Computed values

With PBEsol, with HSE06's band energies, we obtain for TlLaSe2 (R-3m) (carriers: holes) an acoustic phonons' share of the holes' resistance, to the nearest 5% of 0.00 % and a holes' density-of-states mass on HSE06's bands of 0.32 mₑ.
With PBEsol, with HSE06's band energies, we obtain for tetragonal Ag1 Al3 As2 Se2 (P-4m2) an acoustic phonons' share of the holes' resistance, to the nearest 5% of 5 %, a momentum relaxation time of holes of 34 fs, a hole mobility along c, where the crystal is tetragonal, trigonal or hexagonal of 50 cm²/(V s), a hole mobility from full matrix elements, along the best axis of 63 cm²/(V s), a size of the Seebeck coefficient with 10¹⁸ holes per cm³, by that model of 460 μV/K and a holes' density-of-states mass on HSE06's bands of 0.84 mₑ.
Calculations on uzonite (tetraarsenic pentasulfide) with PBEsol, with HSE06's band energies yield an acoustic phonons' share of the holes' resistance, to the nearest 5% of 20 %, a momentum relaxation time of holes of 7 fs, a hole mobility from full matrix elements, along the best axis of 10 cm²/(V s), a size of the Seebeck coefficient with 10¹⁸ holes per cm³, by that model of 580 μV/K, a holes' density-of-states mass on HSE06's bands of 3.16 mₑ and a weighted hole mobility, the mobility times the density-of-states mass to the power 3/2 of 37 cm²/(V s).
Calculations on tetragonal ordered Ge0.75Si0.25 (P-4m2) with PBEsol, with HSE06's band energies yield an acoustic phonons' share of the holes' resistance, to the nearest 5% of 40 %, a momentum relaxation time of holes of 330 fs, a hole mobility along c, where the crystal is tetragonal, trigonal or hexagonal of 1800 cm²/(V s), a hole mobility from full matrix elements, along the best axis of 1900 cm²/(V s), a size of the Seebeck coefficient with 10¹⁸ holes per cm³, by that model of 320 μV/K and a holes' density-of-states mass on HSE06's bands of 0.34 mₑ.
With PBEsol, with HSE06's band energies, we obtain for hexagonal As1 Ga1 Ge1 S1 (P-6m2) (carriers: holes) an acoustic phonons' share of the holes' resistance, to the nearest 5% of 10 % and a holes' density-of-states mass on HSE06's bands of 0.55 mₑ.
With PBEsol, with HSE06's band energies, we obtain for chalcopyrite BeSiAs2 (I-42d) (carriers: holes) an acoustic phonons' share of the holes' resistance, to the nearest 5% of 25 % and a holes' density-of-states mass on HSE06's bands of 0.60 mₑ.
Calculations on β-V2O5 (P21/m) with PBEsol, with HSE06's band energies yield an acoustic phonons' share of the holes' resistance, to the nearest 5% of 5 %, a momentum relaxation time of holes of 6 fs, a hole mobility from full matrix elements, along the best axis of 4 cm²/(V s), a size of the Seebeck coefficient with 10¹⁸ holes per cm³, by that model of 660 μV/K, a holes' density-of-states mass on HSE06's bands of 5.24 mₑ and a weighted hole mobility, the mobility times the density-of-states mass to the power 3/2 of 35 cm²/(V s).
With PBEsol, with HSE06's band energies, we obtain for trigonal ordered AgGa0.5Al0.5O2 (P-3m1) an acoustic phonons' share of the holes' resistance, to the nearest 5% of 20 %, a momentum relaxation time of holes of 11 fs, a hole mobility along c, where the crystal is tetragonal, trigonal or hexagonal of 7 cm²/(V s), a hole mobility from full matrix elements, along the best axis of 11 cm²/(V s), a size of the Seebeck coefficient with 10¹⁸ holes per cm³, by that model of 730 μV/K and a holes' density-of-states mass on HSE06's bands of 11.77 mₑ.
Calculations on cubic BAs (F-43m) with PBEsol, with HSE06's band energies yield an acoustic phonons' share of the holes' resistance, to the nearest 5% of 50 %, a momentum relaxation time of holes of 480 fs, a hole mobility from full matrix elements, along the best axis of 2400 cm²/(V s), a size of the Seebeck coefficient with 10¹⁸ holes per cm³, by that model of 360 μV/K, a holes' density-of-states mass on HSE06's bands of 0.56 mₑ and a weighted hole mobility, the mobility times the density-of-states mass to the power 3/2 of 990 cm²/(V s).
Calculations on CdZn3Se4 (P-43m) with PBEsol, with HSE06's band energies yield an acoustic phonons' share of the holes' resistance, to the nearest 5% of 5 %, a momentum relaxation time of holes of 26 fs, a hole mobility from full matrix elements, along the best axis of 60 cm²/(V s), a size of the Seebeck coefficient with 10¹⁸ holes per cm³, by that model of 470 μV/K, a holes' density-of-states mass on HSE06's bands of 1.12 mₑ and a weighted hole mobility, the mobility times the density-of-states mass to the power 3/2 of 72 cm²/(V s).
Calculations on LiAl3SiSb2 (P3m1) (carriers: holes) with PBEsol, with HSE06's band energies yield an acoustic phonons' share of the holes' resistance, to the nearest 5% of 15 % and a holes' density-of-states mass on HSE06's bands of 0.38 mₑ.
Calculations on hexagonal molybdenum sulfide selenide (P63mc) (carriers: holes) with PBEsol, with HSE06's band energies yield an acoustic phonons' share of the holes' resistance, to the nearest 5% of 55 % and a holes' density-of-states mass on HSE06's bands of 0.70 mₑ.
Calculations on hexagonal ordered W0.5Mo0.5Se2 (P-6m2) (carriers: holes) with PBEsol, with HSE06's band energies yield an acoustic phonons' share of the holes' resistance, to the nearest 5% of 50 % and a holes' density-of-states mass on HSE06's bands of 0.77 mₑ.
Calculations on tetragonal As4 S4 Si1 (I-4) (carriers: holes) with PBEsol, with HSE06's band energies yield an acoustic phonons' share of the holes' resistance, to the nearest 5% of 5 % and a holes' density-of-states mass on HSE06's bands of 0.87 mₑ.
Calculations on tetragonal B1 O4 V1 (I-4) (carriers: holes) with PBEsol, with HSE06's band energies yield an acoustic phonons' share of the holes' resistance, to the nearest 5% of 35 % and a holes' density-of-states mass on HSE06's bands of 6.53 mₑ.
Calculations on trigonal Ag1 Ge1 Te3 Tm1 (P3m1) (carriers: holes) with PBEsol, with HSE06's band energies yield an acoustic phonons' share of the holes' resistance, to the nearest 5% of 10 % and a holes' density-of-states mass on HSE06's bands of 1.57 mₑ.
With PBEsol, with HSE06's band energies, we obtain for 1T-tin diselenide (P-3m1) (carriers: holes) an acoustic phonons' share of the holes' resistance, to the nearest 5% of 20 % and a holes' density-of-states mass on HSE06's bands of 3.27 mₑ.
With PBEsol, with HSE06's band energies, we obtain for BC2N (R3m) (carriers: holes) an acoustic phonons' share of the holes' resistance, to the nearest 5% of 50 % and a holes' density-of-states mass on HSE06's bands of 0.81 mₑ.
Calculations on hexagonal ordered Ga0.5Al0.5Te0.5Se0.5 (P63mc) (carriers: holes) with PBEsol, with HSE06's band energies yield an acoustic phonons' share of the holes' resistance, to the nearest 5% of 20 % and a holes' density-of-states mass on HSE06's bands of 1.13 mₑ.
With PBEsol, with HSE06's band energies, we obtain for cubic ordered In0.875Al0.125P (F-43m) an acoustic phonons' share of the holes' resistance, to the nearest 5% of 20 %, a momentum relaxation time of holes of 54 fs, a hole mobility from full matrix elements, along the best axis of 150 cm²/(V s), a size of the Seebeck coefficient with 10¹⁸ holes per cm³, by that model of 460 μV/K, a holes' density-of-states mass on HSE06's bands of 1.03 mₑ and a weighted hole mobility, the mobility times the density-of-states mass to the power 3/2 of 160 cm²/(V s).
Calculations on SmPN2 (Pmmn) with PBEsol, with HSE06's band energies yield an acoustic phonons' share of the holes' resistance, to the nearest 5% of 5 %, a momentum relaxation time of holes of 14 fs, a hole mobility from full matrix elements, along the best axis of 71 cm²/(V s), a size of the Seebeck coefficient with 10¹⁸ holes per cm³, by that model of 490 μV/K, a holes' density-of-states mass on HSE06's bands of 1.48 mₑ and a weighted hole mobility, the mobility times the density-of-states mass to the power 3/2 of 64 cm²/(V s).
Calculations on 1T-platinum disulfide with PBEsol, with HSE06's band energies yield an acoustic phonons' share of the holes' resistance, to the nearest 5% of 55 %, a momentum relaxation time of holes of 98 fs, a hole mobility along c, where the crystal is tetragonal, trigonal or hexagonal of 230 cm²/(V s), a hole mobility from full matrix elements, along the best axis of 300 cm²/(V s), a size of the Seebeck coefficient with 10¹⁸ holes per cm³, by that model of 390 μV/K and a holes' density-of-states mass on HSE06's bands of 0.65 mₑ.
With PBEsol, with HSE06's band energies, we obtain for tetragonal Be1 Ge1 N2 (P-4m2) (carriers: holes) an acoustic phonons' share of the holes' resistance, to the nearest 5% of 15 % and a holes' density-of-states mass on HSE06's bands of 0.91 mₑ.
With PBEsol, with HSE06's band energies, we obtain for chalcopyrite ZnSiSb2 (carriers: holes) an acoustic phonons' share of the holes' resistance, to the nearest 5% of 25 % and a holes' density-of-states mass on HSE06's bands of 0.30 mₑ.